Computed values

We ran PET-OMat-S (machine-learned potential) on beta-tin Si (I41/amd) and found that its ΔE vs. the cubic diamond phase is 307.9 meV atom⁻¹.